compound, space group, system, method, result
orthorhombic silver indium sulfide, -, point defect Cu_In, "the study of a defect (r2SCAN, against HSE06's band edges, with one trapped carrier's self-interaction removed)", "defect's formation energy in mid-gap, under the growth that favours it 0.84 eV"
Cu2CdGeSeS3, Cm, interstitial Mg, "the study of a defect (r2SCAN, against HSE06's band edges)", "defect's formation energy in mid-gap, under the growth that favours it 3.10 eV; interstitial's formation energy in mid-gap, from its element 0.23 eV"
Cu2GeO3, "Cc, #9", point defect Rh_Ge, "the study of a defect (r2SCAN, against HSE06's band edges)", "defect's formation energy in mid-gap, under the growth that favours it 0.13 eV"
Ag2CdSiTeS3, "Cm, #8", point defect Si_Te, "the study of a defect (r2SCAN, against HSE06's band edges)", "defect's formation energy in mid-gap, under the growth that favours it 2.33 eV"
tungsten trioxide, "Pnma, #62", vanadium at the tungsten position, "the study of a defect (r2SCAN, against HSE06's band edges)", "defect's formation energy in mid-gap, under the growth that favours it 1.17 eV"
GaAl7O12, R-3, interstitial Cd, "the study of a defect (r2SCAN, against HSE06's band edges)", "defect's formation energy in mid-gap, under the growth that favours it 8.52 eV; interstitial's formation energy in mid-gap, from its element 8.52 eV"
Ag2Ga2Te3S, "C2, #5", point defect Co_Ga, "the study of a defect (r2SCAN+rVV10, against HSE06's band edges)", "defect's formation energy in mid-gap, under the growth that favours it 0.50 eV; defect's formation energy in mid-gap on its cheapest site, under the growth that favours it 0.50 eV"
Zr2TiO6, "P42/mnm, #136", point defect Rh_Ti, "the study of a defect (r2SCAN, against HSE06's band edges)", "defect's formation energy in mid-gap, under the growth that favours it 0.49 eV"
LiNbO3-type zinc metastannate, "R3c, #161", point defect S_i, "the study of a defect (r2SCAN, against HSE06's band edges)", "defect's formation energy in mid-gap, under the growth that favours it 1.22 eV; interstitial's formation energy in mid-gap, from its element 0.67 eV"
pyrochlore cadmium pyrotantalate, -, point defect Al_i, "the study of a defect (r2SCAN, against HSE06's band edges)", "defect's formation energy in mid-gap, under the growth that favours it -1.38 eV; interstitial's formation energy in mid-gap, from its element -5.48 eV"
YSc3O6, P21/m, interstitial Mg, "the study of a defect (r2SCAN, against HSE06's band edges)", "defect's formation energy in mid-gap, under the growth that favours it -1.11 eV; interstitial's formation energy in mid-gap, from its element -1.11 eV"
beta-cadmium diphosphide, "P43212, #96", point defect N_i, "the study of a defect (r2SCAN, against HSE06's band edges)", "defect's formation energy in mid-gap, under the growth that favours it 2.81 eV; interstitial's formation energy in mid-gap, from its element 1.78 eV"
Sr3Al2P4, C2/c, interstitial H, "the study of a defect (r2SCAN+rVV10, against HSE06's band edges)", "defect's formation energy in mid-gap, under the growth that favours it 1.04 eV"
Li3La2(BO3)3, "P21/c, #14", point defect H_i, "the study of a defect (r2SCAN, against HSE06's band edges)", "defect's formation energy in mid-gap, under the growth that favours it 1.50 eV"
CdGaON, "Pca21, #29", point defect Cu_Cd, "the study of a defect (r2SCAN, against HSE06's band edges)", "defect's formation energy in mid-gap, under the growth that favours it 1.65 eV"
Hg3ZnS4, "P-43m, #215", point defect Cl_i, "the study of a defect (r2SCAN+rVV10, against HSE06's band edges)", "defect's formation energy in mid-gap, under the growth that favours it 1.79 eV; interstitial's formation energy in mid-gap, from its element 0.55 eV"